PBEsol run on rhombohedral Ti4Ru3 (space group R-3), with the lattice vectors of Ti4Co3 finished: density of states within about 0.4 eV of the Fermi level = 0.641 states/eV per atom
r²SCAN run on tetragonal Ta2NbC3 (space group I4/mmm) finished: density of states within about 0.4 eV of the Fermi level = 0.290 states/eV per atom, energy relative to the Cmcm order = -1.873 meV/atom
HSE12s run on monoclinic ZrNbSe3Te (space group Pm), +3% biaxial strain in (001), no Poisson relaxation finished: density of states within about 0.4 eV of the Fermi level = 0.478 states/eV per atom
HSE06 run on rhombohedral Ag9Al5In (space group R3) (remark: doubtful) finished: density of states within about 0.4 eV of the Fermi level = 0.229 states/eV per atom
MS-B86bl run on orthorhombic Pt5Ni3 (space group Cmmm), FM finished: density of states within about 0.4 eV of the Fermi level = 1.177 states/eV per atom, spin polarisation near the Fermi level = -35.74 %, largest spin moment on one atom = 0.913 μB
PBEsol run on güggenite (MgCu2O3) finished: density of states within about 0.4 eV of the Fermi level = 0.359 states/eV per atom
WC run on trigonal HfMn3Ga8 (space group P3m1) finished: density of states within about 0.4 eV of the Fermi level = 0.472 states/eV per atom, spin polarisation near the Fermi level = -10.59 %, largest spin moment on one atom = 3.666 μB
AM05 run on tetragonal ordered Hf0.5Ti0.5Ag5 (space group I4/mmm), uniaxial strain ε = +1% along [001] finished: density of states within about 0.4 eV of the Fermi level = 0.574 states/eV per atom
r2SCAN+rVV10 run on hexagonal NbS2 (space group P63/mmc) finished: density of states within about 0.4 eV of the Fermi level = 0.578 states/eV per atom
LDA run on tetragonal PtNi3 (space group I4/mmm), (100)-layered antiferromagnetic order finished: density of states within about 0.4 eV of the Fermi level = 2.095 states/eV per atom, largest spin moment on one atom = 0.000 μB
PBEsol run on Ti3Nb4N7 (space group R-3m), at 6 GPa finished: density of states within about 0.4 eV of the Fermi level = 0.429 states/eV per atom
MVS run on tetragonal Sc2MnAgC (space group P4/mmm), under +2.25% shear between [001] and [110] finished: density of states within about 0.4 eV of the Fermi level = 0.491 states/eV per atom, largest spin moment on one atom = 3.536 μB
SOGGA11 run on tetragonal ordered TiPdCuGa0.5Al0.25In0.25 (space group I-42m), with the lattice vectors of Zr4Pd4Cu4Ga2AlIn finished: density of states within about 0.4 eV of the Fermi level = 0.580 states/eV per atom
HSE06 run on Ba4CuAgAu2O8 (space group I4/mmm), at 2.5 GPa (remark: doubtful: the average over energy may be far from the value at the Fermi level itself, and can even change the other way) finished: density of states within about 0.4 eV of the Fermi level = 0.294 states/eV per atom
r²SCAN run on orthorhombic PtNi7B4 (space group Cmm2) finished: density of states within about 0.4 eV of the Fermi level = 0.607 states/eV per atom, shear modulus (Hill average) = 90.76 GPa, Young's modulus (Hill average) = 245.3 GPa, Poisson's ratio (Hill average) = 0.351, longitudinal speed of sound in a polycrystal = 6.311 km/s, transverse speed of sound in a polycrystal = 3.022 km/s
PBEsol run on orthorhombic ordered W0.75Mo0.25N (space group Fmm2) finished: density of states within about 0.4 eV of the Fermi level = 0.511 states/eV per atom, energy relative to the Imm2 order = 0.658 meV/atom
PBEsol run on LaCoNb2O7Br (space group P4/mmm), +1.5% biaxial strain in the (001) plane, other dimensions held finished: density of states within about 0.4 eV of the Fermi level = 0.348 states/eV per atom, spin polarisation near the Fermi level = -74.28 %, largest spin moment on one atom = 2.442 μB, energy relative to the unstrained cell = 5.595 meV/atom, mean in-plane stress, positive in tension = 4.303 GPa
PBEsol run on triclinic Co2PdSe4 (space group P1), P1-type ordering finished: density of states within about 0.4 eV of the Fermi level = 0.725 states/eV per atom, energy relative to the C2/m order = 21.45 meV/atom
PBEsol run on orthorhombic Sr7In3O2 (space group Cmmm), uniaxial strain ε = +2% along [100] finished: density of states within about 0.4 eV of the Fermi level = 0.490 states/eV per atom, energy relative to the unstrained cell = 1.571 meV/atom, uniaxial stress, positive in tension = 0.937 GPa
PBEsol run on BaCuCrAs2 (space group I-4m2), spins 120° spiral finished: density of states within about 0.4 eV of the Fermi level = 0.763 states/eV per atom, largest spin moment on one atom = 2.256 μB, energy relative to the parallel start = 230.0 meV per Cr atom
r²SCAN run on orthorhombic Na2AgAuTe2 (space group Amm2) finished: density of states within about 0.4 eV of the Fermi level = 0.041 states/eV per atom, energy relative to the P-6m2 order = 3.662 meV/atom
r2SCAN+SOC run on monoclinic Ir3Rh3Pt2Al8 (space group C2/m) finished: density of states within about 0.4 eV of the Fermi level = 0.265 states/eV per atom
BLYP run on orthorhombic Hf3Pt5 (space group Pbam) (remark: doubtful: the average over energy may be far from the value at the Fermi level itself, and can even change the other way) finished: density of states within about 0.4 eV of the Fermi level = 0.531 states/eV per atom
optB88-vdW run on trigonal NbPt4Se8Te2 (space group P3m1) finished: density of states within about 0.4 eV of the Fermi level = 0.328 states/eV per atom